Calculated properties

| compound | symmetry | system | method | result |
|---|---|---|---|---|
| InGa5P5Sb | P3m1 | +2.4% biaxial strain in the (0001) plane | SevenNet-0 (machine-learned potential) | volume per atom 23.7 Å3/atom |
| Ca$_{2}$N$_{2}$F | No. 15 | (001) plane strained biaxially by +2% | r²SCAN | electronic density of states near the Fermi level (within about 0.2 eV) 0.260 states/eV per atom; total energy per atom referenced to zero strain 4.509 meV per atom; ⟨σ$_{∥}$⟩ (tension positive) 2.362 GPa |
| B1 SrO | - | -0.8% uniaxial strain parallel to [111] | PET-MAD-S 1.6 (machine-learned potential) | total energy per atom referenced to zero strain 0.476 meV per atom; uniaxial stress σ (positive in tension) -1.093 GPa |
| Mo$_{2}$PdTe$_{3}$Se$_{3}$ | No. 146 | - | HSE06 | electronic density of states near the Fermi level (within about 0.2 eV) 0.256 states/eV per atom; spin polarisation near the Fermi level 96.11 %; maximum site-projected spin moment 2.093 μ_B |